DFT results

α-Li$_3$BO$_3$ | r2SCANh | formation energy: -2.44 eV per atom
rhombohedral Ag$_5$IO$_6$ in R-3c | r2SCAN+rVV10 | formation energy: -0.31 eV per atom